Simulation summary

compound & symmetry & case & method & remark & strain along the (0001) plane normal [%] \\
\hline
rhombohedral LaGaO3 & R-3c & +1.2% biaxial strain in the (0001) plane & GGA-PBE & - & -0.755 \\
WMo3Se8 & P-6m2, #187 & under biaxial strain of +0.5% in the (0001) plane & rev-vdW-DF2 & - & -0.229 \\
SnMoS4 & P-6m2, #187 & under biaxial strain of +2.4% in the (0001) plane & rev-vdW-DF2 & - & -1.172 \\
GeBi3SbTe7 & P3m1, #156 & under biaxial strain of -1.5% in the (0001) plane & rev-vdW-DF2 & - & 1.703 \\
ZnCdHg2S2Te2 & P3m1, #156 & under biaxial strain of +1% in the (0001) plane & DFT-LDA & - & -0.761 \\
2H-carborundum & - & under biaxial strain of +1% in the (0001) plane & GGA-PBEsol & - & -0.202 \\
Zn2SeTe & R3m, #160 & under biaxial strain of +2.4% in the (0001) plane & GGA-PBEsol & doubtful & -1.480 \\
Pb3S2Se & P-3m1, #164 & under biaxial strain of +0.8% in the (0001) plane & DFT-LDA & - & -0.853 \\
La2In & P63/mmc, #194 & under biaxial strain of +2% in the (0001) plane & r²SCAN & - & -1.173 \\
Mo4Cr2CN5 & P3m1, #156 & under biaxial strain of -2.4% in the (0001) plane & GGA-PBEsol & - & 1.483 \\
BiSbSeTe2 & R3m, #160 & under biaxial strain of +3.6% in the (0001) plane & PBE+D3(BJ) & - & -4.014 \\
LaPt3B & P6/mmm, #191 & under biaxial strain of -1.6% in the (0001) plane & r²SCAN & - & 2.301 \\
CrTiHfN3 & P3m1, #156 & under biaxial strain of +2% in the (0001) plane & GGA-PBE & - & -1.922 \\
WCrS2Se2 & P3m1, #156 & under biaxial strain of -1% in the (0001) plane & PBE+D3(BJ) & - & 0.396 \\
InGaN2 & P3m1, #156 & under biaxial strain of -1% in the (0001) plane & GGA-PBEsol & - & 0.593 \\
TaVN2 & P-6m2, #187 & under biaxial strain of -2% in the (0001) plane & r²SCAN & - & 0.662 \\
Ni3Fe & R-3m & +1% biaxial strain in the (0001) plane & GGA-PBEsol & - & -0.539 \\
diantimony trisulfide & R-3m, #166 & under biaxial strain of -1% in the (0001) plane & PBE+D3(BJ) & - & 0.989 \\
Ti4AlGeC2 & P-6m2, #187 & under biaxial strain of -1.2% in the (0001) plane & GGA-PBE & - & 0.610 \\
In2Ga3As5 & R3m, #160 & under biaxial strain of +2% in the (0001) plane & GGA-PBEsol & - & -1.050 \\
Mg5Zn3O8 & R3m, #160 & under biaxial strain of -1% in the (0001) plane & GGA-PBE & - & 0.412 \\
Ta4SnSe10 & R3m, #160 & under biaxial strain of +1.2% in the (0001) plane & PBE+D3(BJ) & - & -0.724 \\
β-gallium monoselenide & - & under biaxial strain of +0.8% in the (0001) plane & PBE+D3(BJ) & - & -0.454 \\
2H-SiGe & - & under biaxial strain of +3% in the (0001) plane & GGA-PBEsol & - & -0.852 \\
ZnAl2SnO6 & P-3m1 & +2% biaxial strain in the (0001) plane & PBE+D3(BJ) & - & -3.966 \\
Ge3Br2I4 & P-3m1, #164 & under biaxial strain of -1% in the (0001) plane & rev-vdW-DF2 & - & 0.743 \\
La2ScAlO6 & R-3, #148 & under biaxial strain of +0.8% in the (0001) plane & GGA-PBE & - & -0.502 \\
HfZrC2 & R-3m & -0.5% biaxial strain in the (0001) plane & GGA-PBEsol & - & 0.291 \\
LiCaP & P-62m & +2% biaxial strain in the (0001) plane & GGA-PBEsol & - & -0.868 \\
In3ScO6 & R3, #146 & under biaxial strain of -1% in the (0001) plane & GGA-PBE & - & 1.004 \\
Ca6MgTl & R-3m & +3% biaxial strain in the (0001) plane & r²SCAN & - & -0.542 \\
dibismuth tritelluride & R-3m, #166 & under biaxial strain of +1% in the (0001) plane & PBE+D3(BJ) & - & -1.087 \\